DFT results

Crystal, Symmetry, Theory, K0 [GPa]
MnCo2Pd, "P4mm, No. 99", PBEsol, 190